DFT results

## a-Si₃N₄ with an areal density of 4.3 per nm² for NH₂ and 4.3 per nm² for NH, reaction N-H* + IMe → N* and (IMe·H)* (IMe = 1,3-dimethylimidazol-2-ylidene), 1.16 nm² supercell, gas pressure 10 Pa
transition-state theory on HSE06-D3(BJ)//r2SCAN+rVV10 results
remark: r2SCAN+rVV10 missed its lab check on sticking probabilities; its edge-sharing tetrahedra may be unusually reactive; one patch of a glass that a learned potential made; the slab has a lower form
Arrhenius activation energy of the reaction from the adsorbed state at 250 °C: 0.39 eV
log k (base 10, k in s⁻¹) for the surface reaction from the adsorbed state at 250 °C: 7.5
log10 of the reverse rate constant in s⁻¹ at 250 °C: 12.8
log10 of the site-normalised forward rate (s⁻¹) at 250 °C, reverse step neglected: 4.0

## bare W(110) slab, reaction HfCp(NMe2)3 → C11H22HfN3* + H* (by C-H scission; HfCp(NMe2)3 = (cyclopentadienyl)tris(dimethylamido)hafnium), 1.13 nm² supercell, gas pressure 10 Pa
transition-state theory on optB88-vdW//r2SCAN+rVV10 results
remark: r2SCAN+rVV10 missed its lab check on sticking probabilities; crowded by its periodic images; the adsorbed molecule has a nearly broken bond
Arrhenius activation energy of the reaction from the adsorbed state at 250 °C: 0.65 eV
log k (base 10, k in s⁻¹) for the surface reaction from the adsorbed state at 250 °C: 4.5

## a-Al₂O₃ slab with 7.2 surface OH per nm², reaction Ru(tmm)(CO)3 → Ru(tmm)(CO)2* + CO (Ru(tmm)(CO)3 = tricarbonyl(trimethylenemethane)ruthenium) at a full inhibitor layer of aniline (bound by aniline + OH* → C6H6N* + H2O; 4.5 per nm²), 1.11 nm² supercell, gas pressure 10 Pa
transition-state theory on optB88-vdW//r2SCAN+rVV10 results
remark: not checked against measurements; a surface atom is drawn up, over an unknown barrier; from a constrained structure, not a true saddle; one patch of a glass that a learned potential made; the slab has a lower form; with estimated vibrations
Arrhenius activation energy of the reaction from the adsorbed state at 250 °C: 6.40 eV
log k (base 10, k in s⁻¹) for the surface reaction from the adsorbed state at 250 °C: -48.3
log10 of the probability of reaction per gas-surface collision at 250 °C: -61.0

## a-HfO₂ slab with 6.7 surface OH per nm², reaction O-H* + Hf(MeCp)2Me(OMe) → O-Hf(MeCp)2Me* + MeOH (Hf(MeCp)2Me(OMe) = methoxo(methyl)bis(methylcyclopentadienyl)hafnium) at a full inhibitor layer of trimethoxy(propyl)silane (bound by Si(nPr)(OMe)3 + H* → SiC5H13O2* + CH4O; 2.5 per nm²), less one molecule per cell,, 1.19 nm² supercell, gas pressure 10 Pa
transition-state theory on HSE06-D3(BJ)//r2SCAN+rVV10 results
remark: not checked against measurements; from a constrained structure, not a true saddle; one patch of a glass that a learned potential made; the products lie above the transition state; with estimated vibrations
Arrhenius activation energy of the reaction from the adsorbed state at 250 °C: 1.77 eV
log k (base 10, k in s⁻¹) for the surface reaction from the adsorbed state at 250 °C: -6.2
log10 of the probability of reaction per gas-surface collision at 250 °C: -14.4